DFT results

Task: estimate the DFT (r2SCAN) result for TiV4Si3 in I4/mcm (-1.5% biaxial strain in the (001) plane).
Answer: strain energy 8.642 meV per atom and mean in-plane stress σ∥ (positive = tensile) -6.771 GPa

Q: What does PET-OMat-S+D3(BJ) (machine-learned potential) give for CsVBr3 in P63/mmc, no. 194 (biaxial ε∥ = +3%, (0001) plane)?
A: The strain energy is 5.523 meV per atom and the mean in-plane stress σ∥ (positive = tensile) is 0.871 GPa.

Q: What does PET-MAD-S 1.6 (machine-learned potential) give for Si8Ge7C in F-43m (+2% biaxial strain in the (001) plane)?
A: The strain energy is 7.112 meV per atom and the mean in-plane stress σ∥ (positive = tensile) is 2.819 GPa.

Task: estimate the PET-MAD-S 1.6 (machine-learned potential) result for SrCa2F6 in I4/mmm, no. 139 (biaxial ε∥ = +1%, (001) plane).
Answer: strain energy 1.483 meV per atom and mean in-plane stress σ∥ (positive = tensile) 1.637 GPa

Task: estimate the MACE-MPA-0 (machine-learned potential) result for Ga3AlP3As in Cm, no. 8 (biaxial ε∥ = +3%, (010) plane).
Answer: strain energy 18.86 meV per atom and mean in-plane stress σ∥ (positive = tensile) 4.527 GPa

Task: estimate the DFT-LDA result for PbSnS2 in R-3m (+1.5% biaxial strain in the (11-20) plane).
Answer: strain energy 3.968 meV per atom and mean in-plane stress σ∥ (positive = tensile) 1.747 GPa

Q: What does SevenNet-l3i5 (machine-learned potential) give for orthorhombic LaMnO3 (biaxial ε∥ = +1.6%, (001) plane)?
A: The strain energy is 3.587 meV per atom and the mean in-plane stress σ∥ (positive = tensile) is 2.787 GPa.

Q: What does DFT-LDA give for Al2NP in P3m1, no. 156 (under biaxial strain of +1% in the (0001) plane, other dimensions fixed)?
A: The strain energy is 2.376 meV per atom and the mean in-plane stress σ∥ (positive = tensile) is 2.585 GPa.

Q: What does PET-MAD-S 1.6 (machine-learned potential) give for ordered Ge0.75Si0.25O2 in R-3, no. 148 (under biaxial strain of -3% in the (10-10) plane, other dimensions fixed)?
A: The strain energy is 35.40 meV per atom and the mean in-plane stress σ∥ (positive = tensile) is -24.61 GPa.

Q: What does PET-OMat-S (machine-learned potential) give for A15 Nb3Al in Pm-3n, no. 223 (biaxial ε∥ = +0.5%, (110) plane)?
A: The strain energy is 0.379 meV per atom and the mean in-plane stress σ∥ (positive = tensile) is 0.685 GPa.

Task: estimate the DFT (r2SCAN) result for mohite (Cu2SnS3) (biaxial ε∥ = +2%, (001) plane).
Answer: strain energy 6.888 meV per atom and mean in-plane stress σ∥ (positive = tensile) 2.705 GPa

Task: estimate the rev-vdW-DF2 result for hexagonal graphite (C) (under biaxial strain of +1% in the (0001) plane, other dimensions fixed).
Answer: strain energy 6.508 meV per atom and mean in-plane stress σ∥ (positive = tensile) 11.89 GPa

Task: estimate the rev-vdW-DF2 result for YCd4PO4 in P4/mmm, no. 123 (biaxial ε∥ = +0.8%, (001) plane) (remark: doubtful: it includes the strain energy of another functional's geometry).
Answer: strain energy 3.002 meV per atom

Q: What does PET-OMat-S (machine-learned potential) give for InGaPAs in R3m, no. 160 (biaxial ε∥ = -0.5%, (0001) plane)?
A: The strain energy is 0.509 meV per atom and the mean in-plane stress σ∥ (positive = tensile) is -0.663 GPa.

Q: What does DFT (PBE) give for antifluorite Be2C (-1.5% strain applied along the [110] axis)?
A: The strain energy is 2.376 meV per atom and the uniaxial stress σ (positive in tension) is -7.562 GPa.

Task: estimate the DFT (PBEsol) result for In3AlP2Sb2 in R3m, no. 160 (-1% strain applied along the [11-20] axis).
Answer: strain energy 0.471 meV per atom and uniaxial stress σ (positive in tension) -0.605 GPa

Task: estimate the GFN1-xTB (tight binding) result for Ti3V2CN4 in R-3m, no. 166 (-1.2% strain applied along the [11-20] axis).
Answer: strain energy 0.986 meV per atom and uniaxial stress σ (positive in tension) -3.681 GPa

Q: What does MEAM (force field) give for Mn2Fe3 in Fmmm, no. 69 (biaxial ε∥ = -2.4%, (001) plane)?
A: The strain energy is 14.77 meV per atom and the mean in-plane stress σ∥ (positive = tensile) is -8.659 GPa.

Q: What does GFN1-xTB (tight binding) give for In2Ga2AlP5 in Cm, no. 8 (biaxial ε∥ = -1%, (010) plane)?
A: The strain energy is 1.998 meV per atom and the mean in-plane stress σ∥ (positive = tensile) is -1.377 GPa.

Task: estimate the GFN1-xTB (tight binding) result for Mo3CrS4Se4 in P3m1, no. 156 (-1.6% strain applied along the [11-20] axis) (remark: doubtful: it relaxed to a cell whose proportions differ from the given one's by over 8%).
Answer: strain energy 1.655 meV per atom and uniaxial stress σ (positive in tension) -1.911 GPa

Task: estimate the PET-OMAD-S (machine-learned potential) result for AlGaAsP in Pmm2 (+2.4% biaxial strain in the (010) plane, other dimensions held).
Answer: strain energy 12.80 meV per atom and mean in-plane stress σ∥ (positive = tensile) 3.808 GPa

Task: estimate the PET-OMAD-S+D3(BJ) (machine-learned potential) result for Ga6PAs5 in P3m1 (+2.4% biaxial strain in the (10-10) plane).
Answer: strain energy 10.86 meV per atom and mean in-plane stress σ∥ (positive = tensile) 3.274 GPa

Q: What does r2SCAN+D3(BJ) give for WMoSe2Te2 in P-6m2, no. 187 (under biaxial strain of +1% in the (0001) plane, other dimensions fixed)?
A: The strain energy is 2.597 meV per atom and the mean in-plane stress σ∥ (positive = tensile) is 1.895 GPa.

Q: What does PET-OMat-S (machine-learned potential) give for V2TaNbO8 in Imm2, no. 44 (-2.4% strain applied along the [010] axis)?
A: The strain energy is 8.076 meV per atom and the uniaxial stress σ (positive in tension) is -9.314 GPa.

Task: estimate the DFT (r2SCAN) result for an ultrathin sheet of VS2 (in-plane strain: +2.4%, biaxial) (remark: doubtful: the cells may be in different spin or electronic states, so their differences needn't come from the stated change).
Answer: strain energy -34.25 meV per atom and mean in-plane 2D stress (positive = tensile) 0.314 N/m

Task: estimate the PBEsol+D3(BJ) result for beta-SiC (under biaxial strain of +3% in the (110) plane, other dimensions fixed).
Answer: strain energy 31.87 meV per atom and mean in-plane stress σ∥ (positive = tensile) 16.05 GPa

Task: estimate the PBE+D3(BJ) result for BiSb3SeTe5 in Cm (-1.2% biaxial strain in the (100) plane).
Answer: strain energy 2.026 meV per atom and mean in-plane stress σ∥ (positive = tensile) -0.876 GPa

Q: What does PET-OMat-S (machine-learned potential) give for colquiriite LiCaAlF6 (biaxial ε∥ = -0.75%, (0001) plane)?
A: The strain energy is 0.448 meV per atom and the mean in-plane stress σ∥ (positive = tensile) is -0.810 GPa.

Q: What does PET-OMat-S (machine-learned potential) give for TiMoCo in Ima2, no. 46 (biaxial ε∥ = -1.2%, (100) plane)?
A: The strain energy is 4.109 meV per atom and the mean in-plane stress σ∥ (positive = tensile) is -3.886 GPa.

Task: estimate the GFN1-xTB (tight binding) result for TiO2 in Pnma, no. 62 (+1.5% shear, axes [100] and [001]) (remark: doubtful: it relaxed to a cell whose proportions differ from the given one's by over 8%).
Answer: strain energy 0.164 meV per atom and shear stress component 0.232 GPa

Q: What does PET-OMat-S (machine-learned potential) give for Cd2Hg3Se2Te3 in Imm2, no. 44 (biaxial ε∥ = -3%, (001) plane)?
A: The strain energy is 7.616 meV per atom and the mean in-plane stress σ∥ (positive = tensile) is -1.210 GPa.

Task: estimate the GFN1-xTB (tight binding) result for ordered Si0.5Ge0.25Sn0.25 in P-4m2, no. 115 (biaxial ε∥ = +1%, (001) plane).
Answer: strain energy 1.410 meV per atom and mean in-plane stress σ∥ (positive = tensile) 0.878 GPa